DFT results

* GaBAs2 (No. 160), (0001)-plane biaxial strain: +0.8%: r²SCAN strain-induced change in total energy 1.488 meV atom⁻¹, average in-plane stress (tensile positive) 1.619 GPa